Simulation summary

Within r2SCAN, rhombohedral Th<sub>4</sub>CeO<sub>10</sub> in R-3m, No. 166 is found to have a r2SCAN band gap before spin-orbit correction of 2.21 eV.

tetragonal HfCdLi<sub>2</sub>F<sub>8</sub> in I-4, No. 82 was studied in r2SCAN, where its r2SCAN band gap before spin-orbit correction equals 6.71 eV.